trigonal Al7Ni4Se2(0001) surface in P-3m1 | r2SCAN meta-GGA | work function φ 3.86 eV